Q: What does HSE06 give for orthorhombic Pt₂La₂O₃N (Fmmm)?
A: The theoretical Eg is 0.00 eV.

Task: estimate the PBEsol result for monoclinic ordered In₀.₅Al₀.₂₅Ga₀.₂₅S (Cm) (+1% biaxial strain in the (010) plane, other dimensions held) (remark: without LO-TO splitting).
Answer: maximum zone-center phonon frequency (no LO-TO splitting) 456 cm⁻¹